DFT results

crystal	case	functional	remark	electronic reaction energy [eV]	reaction free energy with each gas at 1 bar (200 °C) [eV]	reaction free energy with each gas at 1 bar (300 °C) [eV]	reaction free energy with each gas at 1 bar (400 °C) [eV]
reaction Co(CH2CHCH2)(CO)3(g) + 2 SiH3N(CH3)2(g) → CoSi2(s) + CH3CHCH2(g) + 2 HN(CH3)2(g) + 3 CO(g) + 3/2 H2(g)	-	r2SCAN+rVV10//rev-vdW-DF2	this method missed its lab check, putting depositions too far uphill	0.85	-1.99	-2.57	-3.14
reaction 2 Ni(iPr-dad)2(g) + SiCl4(g) + 2 H2(g) → Ni2Si(s) + 4 iPr-dad(g) + 4 HCl(g)	iPr-dad: 1,4-diisopropyl-1,4-diazabutadiene	optB88-vdW//rev-vdW-DF2	this method missed its lab check, putting depositions too far uphill	3.59	0.48	-0.14	-0.75
reaction MoO2Cl2(g) + 5/2 Si2H6(g) → MoSi2(s) + SiCl2(g) + 2 SiO(g) + 15/2 H2(g)	-	RPBE//rev-vdW-DF2	this method missed its lab check, putting depositions too far uphill	1.68	-2.47	-3.25	-4.04
the reaction Ir(CH2CHCH2)3(g) + 51/4 O2(g) → Ir(s) + 9 CO2(g) + 15/2 H2O(g)	-	optB88-vdW//rev-vdW-DF2	this method missed its lab check, putting depositions too far uphill	-54.66	-55.91	-56.24	-56.58
reaction 2 Co(acac)2(g) + 9 Al(CH3)3(g) → Co2Al9(s) + 5/6 CH3CHCH2(g) + 21/2 C2H4(g) + 8 CO(g) + 31/2 CH4(g)	acac: acetylacetonate	optB88-vdW//rev-vdW-DF2	this method missed its lab check, putting depositions too far uphill	5.52	-9.05	-11.88	-14.64
reaction 3/2 Zn(C2H5)2(g) + RuOF4(g) → Ru(s) + 3/2 ZnF2(g) + 1/2 CF2O(g) + 5/2 C2H6(g) + 1/2 CO(g)	-	rev-vdW-DF2	this method missed its lab check, putting depositions too far uphill	-5.17	-6.67	-6.97	-7.27
the reaction 2 [AlCl3]2(g) + 1/2 [ScCl3]2(g) + 6 H2(g) → Al3Sc(s) + AlCl3(g) + 12 HCl(g)	-	optB88-vdW//rev-vdW-DF2	this method missed its lab check, putting depositions too far uphill	16.05	12.88	12.23	11.60
the reaction Ta(CH3O)5(g) + 2 SiH2I2(g) → TaSi2(s) + 5 CO(g) + 15/2 H2(g) + 4 HI(g)	-	rev-vdW-DF2	this method missed its lab check, putting depositions too far uphill	12.63	2.39	0.68	-1.04
the reaction 37/4 RhSi(s) + [RhCl(CO)2]2(g) → 9/4 Rh5Si3(s) + 2 SiO2(s) + 4 C(s) + 1/2 SiCl4(g)	-	r2SCAN+rVV10//rev-vdW-DF2	this method missed its lab check, putting depositions too far uphill	-12.41	-11.25	-11.03	-10.80
reaction Al(C2H5)3(g) + RuO4(g) → RuAl(s) + 3/2 C2H4(g) + 3/2 C2H6(g) + 2 O2(g)	-	r2SCAN+rVV10//rev-vdW-DF2	this method missed its lab check, putting depositions too far uphill	1.60	-0.38	-0.77	-1.16
reaction Ni(Me-amd)2(g) + 5 AlH3(N(CH3)3)(g) → NiAl3(s) + 2 AlH2(Me-amd)(g) + 5 N(CH3)3(g) + 11/2 H2(g)	Me-amd: N,N'-dimethylacetamidinate	rev-vdW-DF2	this method missed its lab check, putting depositions too far uphill	-3.79	-8.02	-8.83	-9.65
reaction Ti(N(CH3)2)2Cl2(g) + 11/3 Al(C2H5)3(g) → Al3Ti(s) + 2/3 AlCl3(g) + 2 CH3NCH2(g) + 11 C2H4(g) + 13/2 H2(g)	-	r2SCAN+rVV10//rev-vdW-DF2	this method missed its lab check, putting depositions too far uphill	13.70	2.33	0.36	-1.60
the reaction Ni(dmap)2(g) + 2 SiH4(g) → NiSi2(s) + 2 CH3N(CH3)CH2C(CH3)O(g) + 5 H2(g)	dmap: 1-dimethylamino-2-propoxide	r2SCAN+rVV10//rev-vdW-DF2	this method missed its lab check, putting depositions too far uphill	-0.04	-3.32	-3.90	-4.50
the reaction TiCl4(g) + 4 SiH3N(CH3)2(g) → TiSi2(s) + 4 CH3NCH2(g) + 2 SiCl2(g) + 8 H2(g)	-	rev-vdW-DF2	this method missed its lab check, putting depositions too far uphill	8.26	1.79	0.66	-0.49
reaction 12 TiAl(s) + Al(CH3)2Cl(g) → 13/2 TiAl2(s) + 1/2 TiCl2(s) + 3 TiH2(s) + 2 TiC(s)	-	rev-vdW-DF2	this method missed its lab check, putting depositions too far uphill	-6.98	-5.61	-5.25	-4.91
deposition reaction Mo(PF3)6 + 2 O3 → Mo + 6 POF3 (solid Mo, all other species gaseous)	-	optB88-vdW//rev-vdW-DF2	this method missed its lab check, putting depositions too far uphill	-16.15	-18.16	-18.57	-18.96